First-principles data

formula & symmetry & case & theory & remark & result \\
\hline
SH/H-terminated Ge(100)-(2×1) (one of each per dimer, all SH on one side of the row) & - & etch step (*Ge)2(*GeH)Ge(SH) + HBr(g) → (*Ge)2(*GeH)GeBr + H2S(g) (HBr replacing SH), at the Ge initially bonded to S at 2.27 Å and to Ge at 2.45, 2.46 and 2.51 Å, breaking its 2.27 Å bond, 1.28 nm² cell & r2SCAN+rVV10 & - & ZPE correction to Ea (adsorbed state → TS) 0.02 eV; ΔZPE (separated reactants → TS) 0.06 eV; ΔZPE for reactant adsorption 0.04 eV; change in zero-point energy from isolated reactants to isolated products 0.01 eV \\
SiH4 adsorbed on Si-terminated tetragonal MoSi2(112) precovered with 3.6 (Cp) per nm² & - & surface cell area 1.65 nm² & r2SCAN+rVV10//rev-vdW-DF2 & the same calculation in rev-vdW-DF2 missed its lab check on clean surfaces; the search may have missed a lower arrangement of the layer; the clean surface's cell may differ in width & shift in adsorption energy vs. the clean surface (positive if weaker) 0.00 eV \\
HF-mediated Si–N bond breaking with H3O⁺ participation in the SiF3-NHSi(NH2)3 cluster model of SiN_x in aqueous media & - & extra explicit H2O: 3, etchant: 1 mol/L, preassociated, mechanism: associative & PBE0-D3(BJ)/SMD//B3LYP-D4 & this method missed its lab check & Gibbs free energy of association of the separated reactants into the reactant complex at 25 °C -32.4 kJ mol⁻¹; G(TS1) − ΣG(isolated reactants) at 25 °C (Si–F bond formation and 2 H transfers) -18.9 kJ mol⁻¹; relative free energy ΔG of the adduct IM1 at 25 °C (separated reactants taken as zero) -77.5 kJ mol⁻¹; relative free energy of the second transition structure (H transfer) at 25 °C, with the sum of the isolated reactants set to zero -42.2 kJ mol⁻¹; relative free energy at 25 °C of the adduct formed as the second intermediate, with the sum of the isolated reactants set to zero -58.4 kJ mol⁻¹; ΔG(TS3, Si–O formation) vs. separated reactants at 25 °C -43.9 kJ mol⁻¹ \\
Mo((CH3)3CN)2Cl2 adsorbed on Mo(110) precovered with 24.0 B per nm² & - & 1.75 nm² cell & rev-vdW-DF2 & this method missed its lab check on clean surfaces; an adsorbed state may be short-lived; the search may have missed a lower arrangement of the layer & adsorbate binding energy (negative = attractive) -3.53 eV \\
amorphous In-Ga-Zn oxide (In:Ga:Zn = 3:1:1) & - & Zn atom (bonded to 4 O; 3.41 Å from the defect) at an O vacancy (charge +2; the missing O was bonded to 2 In and 1 Ga; nearest metals Ga at 2.1 Å, In at 2.2 Å, In at 2.3 Å, In at 3.1 Å and Zn at 3.4 Å) & r2SCAN & not checked against measurements; a learned potential made the glass; without the cell's charged background, about 0.2 eV higher per unit of positive charge; with the core hole its sign may differ & initial-state Zn 1s core-level shift (CLS) from the mean Zn binding energy in the defect-free film 0.24 eV; initial-state ΔBE(Zn 1s) vs. the same atom without the defect -0.09 eV \\
clean Ru(0001) surface & - & N atom (bonded to H and 2 C, and to Ru of the surface) of intact adsorbed HNEtMe, adsorption density 0.99 nm⁻² & r2SCAN ΔSCF on r2SCAN+rVV10 geometries & its lab check passed, but had no case like this & BE(N 1s) relative to the Fermi edge with single-line experimental calibration 399.73 eV \\
a-Si2N2O with coverages of 1.7 nm⁻² for NH2, 3.4 nm⁻² for OH and 3.4 nm⁻² for NH & - & etch step (*NH)2(*O)Si(OH) + HF(g) + HF(g) → (*NH)2(*O)SiF + HF(g) + H2O(g) (HF replacing OH, with a second HF as the proton's relay), Si site, starting coordination 2 O (1.62, 1.66 Å) + 2 N (1.70, 1.73 Å), rupture of the 1.62 Å bond, lateral cell area 1.18 nm² & RPBE//r2SCAN+rVV10 & not checked against measurements; its edge-sharing tetrahedra may be unusually reactive; one patch of a glass that a learned potential made; one site of one small amorphous model; the surface is metastable, as it has a lower form & net energy change from isolated reactants to isolated products -0.38 eV; reaction energy from separated reactants to adsorbed products -0.63 eV; E_des (both gaseous products together) 0.25 eV \\
MgO (magnesium oxide) & #225 & F–vacancy complex (F_O–V_Mg), charge 0, spin 1/2, about C4v symmetry, nucleus: Mg with 6 O at 2.04 to 2.15 Å, 2.15 Å from the atom with the most spin, mean of 4 alike & HSE06 & HSE06, which gave the structure, may spread the hole too far; the isotropic part lacks core polarization & ²⁵Mg Fermi contact term a_iso 2.12 MHz; ²⁵Mg axial hyperfine parameter b (A∥ = a + 2b) -0.23 MHz \\
rutile tin dioxide & #136 & substitutional Ga on the Sn site, net magnetization 1 μB (q = 0), 0 μB (q = -1) & DD-r2SCAN + one-dimensional multiphonon theory with HSE06 coupling & the carrier changes its orbital on the way; from an extrapolated curve; near or past the s-wave limit, so it only shows fast capture; such values missed their lab check badly, and real capture can be far faster & direct MPE hole capture cross section at room temperature (initial charge -1) 2.2e-12 cm² \\
amorphous GaZnO_x (Ga/Zn = 2/1) & - & O atom (bonded to 2 Ga and 1 Zn; to 2 Ga without the defect; 2.66 Å from the defect) at interstitial H (charge -1; as H on metal; nearest metals Zn at 1.6 Å, Ga at 1.8 Å, Ga at 2.9 Å, Zn at 3.1 Å and Zn at 3.2 Å) & HSE06 on r2SCAN geometries & such values missed their lab check; a learned potential made the glass; usually not the lowest form at this charge & NQCC C_Q for ¹⁷O -5.12 MHz \\
β-Si3N4(0001) slab with 6.0 F and 6.0 NH per nm² on its surface & - & Al atom (in C4H10Al; bonded to 2 C, and to 2 F of the surface) of reacted AlEt3 (split into C4H10AlF (with F from the slab, on F) and C2H5 (on Si)), adsorption density 0.67 nm⁻² & r2SCAN on r2SCAN+rVV10 geometries & other products may be lower & Al Bader charge (ground state) 2.35 e; net Bader charge of the core-ionized aluminum atom, core-hole charge included 2.51 e; Bader electrons gained by the adsorbate upon core-hole creation (overestimates the charge transfer) 0.19 \\
OH-terminated α-cristobalite SiO2(101), 4.9 single SiOH/nm² & - & reaction O-GaEt2* + O3 → O-GaEt(CH2CH2-OOOH)* (oxidant's insertion; following O-H* + GaEt3 → O-GaEt2* + C2H6; the grafted Ga is bonded to one O and one OH of the surface), 1.63 nm² surface cell & ωB97M-V//r2SCAN+rVV10 & not checked against measurements & E_rxn (product vs. separated reactants) -2.46 eV; reaction energy at the most stable site found, from separated reactants to product -2.70 eV \\